Calculated properties

When CsB₂C₄N [P3] is calculated with r2SCAN+rVV10, the net spin moment is 0.00 μ_B/atom.

We ran r2SCAN+rVV10 on Nb₂CSe₂ [P3̄c1] and found that its net spin moment is 0.00 μ_B/atom.

We ran r2SCAN+rVV10 on GeV₂O₇ [C2/m] and found that its net spin moment is 0.00 μ_B/atom.

We ran r2SCANh on In₈Ga₂₄BiP₃₁ [R3m] and found that its net spin moment is 0.00 μ_B/atom.

We ran r2SCAN+rVV10 on ordered Hg₀.₇₅Zn₀.₂₅F [P2₁/c] and found that its net spin moment is 0.00 μ_B/atom.

We ran DFT (r2SCAN) on Sc₅Ir₄Ga [Pmma] and found that its net spin moment is 0.00 μ_B/atom.

We ran DFT (r2SCAN) on Mo₃Ge [P4/nmm] and found that its net spin moment is 0.00 μ_B/atom.

We ran r2SCAN+rVV10 on Cs₂HgSe [Fm3̄m] and found that its net spin moment is 0.00 μ_B/atom.